First-principles data

Crystal & Symmetry & System & Functional & Result \\
\hline
Co20TaSe42 & P-3 & - & r2SCAN+rVV10 & magnetic moment 0.00 μB per atom \\
La6SnTe7 & P-1 & - & RPBE & adsorption energy of H by RPBE 0.33 eV \\
LiGaSi2N4 & I-4 & - & HSE06 hybrid DFT & formation energy -1.03 eV per atom \\
magnesium pyrovanadate & C2/m & (110)-oriented surface & r2SCAN meta-GGA & surface energy 0.68 J/m² \\
NiIr2ZnGaGe2 & P4/nmm & - & r2SCAN meta-GGA & bulk modulus 165 GPa \\
Zr24Sn7TeO64 & P-43m & - & r2SCAN meta-GGA & volume 11.3 Å³ per atom \\
NbFeGa2 & Pbam & - & r2SCAN meta-GGA & formation energy -0.25 eV per atom \\
HfAlSi & Cmcm & (151)-oriented surface & r2SCAN meta-GGA & work function 3.93 eV \\